First-principles data

With r²SCAN with HSE06 band edges, we obtain for F on O's site in BaZn2Si2O7 (Cmcm) (site 16h at 0.13 0.31 0.54) a (+/−) CTL above the VBM of 4.40 eV and a (+/−) CTL below the CBM of 0.87 eV. Calculations on interstitial F next to interstitial F in diamond-cubic Ge (Fd-3m) with DFT (r2SCAN) yield a (0/2−) CTL above the VBM of 0.48 eV. With r²SCAN with HSE06 band edges, we obtain for a Ga antisite on the Si site in tetragonal AgGaSiS₄ (I-4, tetragonal) (remark: further charges may be stable) a (0/−) CTL above the VBM of 0.70 eV and a (0/−) CTL below the CBM of 2.86 eV. Calculations on a vacant Mg site in olivine-type Mg₂GeS₄ (4c position, (x, y, z) = (0.23, 0.25, 0.5)) with hybrid DFT (HSE06) yield a (0/2−) CTL above the VBM of 1.34 eV and a (0/2−) CTL below the CBM of 2.16 eV.